{"formula": "Sn2Ge3Si3", "sg": "Cm", "case": "-1% uniaxial strain along [100]", "xc": "MACE-MPA-0 (machine-learned potential)", "energy relative to the unstrained structure [meV per atom]": 0.765, "applied uniaxial stress (σ > 0 for tension) [GPa]": -0.995}
{"formula": "TaMoNbWN4", "sg": "Pmm2", "xc": "r2SCAN meta-GGA", "lattice constant a [angstrom]": 2.869, "unit cell dimension b [angstrom]": 2.907, "lattice constant c [angstrom]": 10.07, "D_calc [g/cm^3]": 12.05, "mean nearest-neighbour distance [angstrom]": 2.194, "minimum distance from Nb to its nearest neighbors [angstrom]": 2.204}